First-principles data

crystal; case; theory; remark; result
low-density a-InGaZnO4 (ρ = 5.53 g/cm³); "O atom (bonded to 2 In and 2 Zn; 3.21 Å from the defect) at an O vacancy (charge 0; the missing O was bonded to 1 In, 1 Ga and 1 Zn; nearest metals Ga at 1.6 Å, In at 1.8 Å, Zn at 1.9 Å, Zn at 3.1 Å and Zn at 3.1 Å)"; HSE06 on r2SCAN geometries; "such values missed their lab check; a learned potential made the glass; includes a lasting rearrangement of the glass; the sign means little, as η is near 1"; oxygen-17 quadrupolar coupling C_Q 1.89 MHz
amorphous mixed oxide of indium, gallium and zinc in the atomic proportions 4:2:3; "O atom (bonded to 1 Ga and 2 Zn; 3.38 Å from the defect) at interstitial H (charge +1; as a hydroxyl; nearest metals Zn at 2.4 Å, In at 2.4 Å, In at 2.7 Å, In at 2.8 Å and In at 3.0 Å)"; DFT-r2SCAN; "such values missed their lab check; a learned potential made the glass"; "oxygen-17 quadrupolar coupling C_Q 4.77 MHz; quadrupolar asymmetry 0.23"